DFT results

Within r²SCAN, Y4Se7 (space group P-42m) is found to have an elastic stiffness C11 of 130 GPa, an elastic stiffness C12 of 46.6 GPa, an elastic stiffness C13 of 47.0 GPa, an elastic stiffness C33 of 141 GPa, an elastic stiffness C44 of 36.9 GPa and an elastic stiffness C66 of 44.0 GPa.

Ba<sub>2</sub>CeO<sub>4</sub> (space group #139) was studied in r2SCAN shifted to the HSE06 gap, where its lowest photon energy with direct absorption coefficient α<sub>dir</sub> ≥ 1 μm⁻¹ equals 4.51 eV, its calculated absorption onset relative to the band gap equals 0.14 eV, its lowest photon energy with direct absorption coefficient α<sub>dir</sub> ≥ 10 μm⁻¹ equals 5.11 eV, its direct optical absorption coefficient α at λ = 589 nm equals 0.00 per μm and its ideal solar cell efficiency η (thickness L = 0.5 μm, direct absorption) equals 0.0 %.